Computed values

## AgCuHgGeSe4 [I-4]
DFT-PBEsol results
compression modulus: 61 GPa

## TiMo2Al9 [Fmmm]
HISS results
compression modulus: 146 GPa

## InGaAlP3 [Imm2]
DFT-PBEsol results
compression modulus: 79 GPa

## Sr3AuN [Pm-3m]
DFT-HSE06 results
compression modulus: 43 GPa

## AuCuBr6 [R-3]
DFT-PBEsol results
compression modulus: 21 GPa

## TaMoCo2 [Pmmm]
MACE-MPA-0 (machine-learned potential) results
compression modulus: 236 GPa

## Hf2TiRh [P4/mmm]
DFT-PBEsol results
compression modulus: 146 GPa

## Zr2PdSi2 [Immm]
DFT-HSE06 results
compression modulus: 163 GPa

## Ti3Mo3AgAl [R3]
DFT-PBEsol results
compression modulus: 176 GPa

## TiRu3 [P63/mmc]
DFT-r2SCAN results
compression modulus: 267 GPa

## SrInGe [C2/m]
SevenNet-0 (machine-learned potential) results
compression modulus: 34 GPa

## Sn2Ge9Pb [P3m1]
SevenNet-0 (machine-learned potential) results
compression modulus: 41 GPa

## Fr2KAsH2F4 [I4/mmm]
DFT-PBEsol results
compression modulus: 29 GPa

## Cd6ZnTe7 [R3m]
Stillinger-Weber (force field) results
compression modulus: 44 GPa

## Mo2PtRh [P4/mmm]
PET-MAD-S 1.6 (machine-learned potential) results
compression modulus: 249 GPa

## Ag2AlGaSSe3 [P1]
DFT-PBEsol results
compression modulus: 47 GPa

## NiIn2 [Fm-3m]
DFT (LDA) results
compression modulus: 103 GPa

## VNi6Sn [P4/mmm]
DFT-HSE06 results
compression modulus: 204 GPa

## Y2AlInO6 [P21/c]
MACE-MPA-0+D3(BJ) (machine-learned potential) results
compression modulus: 180 GPa

## W3VC2N2 [R-3m]
DFT-PBEsol results
compression modulus: 371 GPa

## V3CrRu4 [Im-3m]
DFT-PBEsol results
compression modulus: 267 GPa

## Cd2HgZn2S5 [R3m]
Stillinger-Weber (force field) results
compression modulus: 78 GPa

## RbSr2TaO5 [Immm]
PET-OMat-S (machine-learned potential) results
compression modulus: 96 GPa

## Rb2ZrF4Cl2 [C2/m]
DFT-PBEsol results
compression modulus: 16 GPa